formula  symmetry  system  functional  remark  formation energy E_f of the defect with charge 0 for a Fermi level at the top of the valence band [eV]  defect formation energy E^f for a mid-gap Fermi level [eV]
ordered Ga0.875Al0.125As  F-43m  point defect Er_Al, ordered alloy, under the most favorable growth conditions for the defect, Δμ_Er = -2.62 eV and Δμ_Al = -0.34 eV relative to the elemental phases  r2SCAN with HSE06 band edges  the guest's 4f shell is frozen; not checked against measurements  2.24  2.24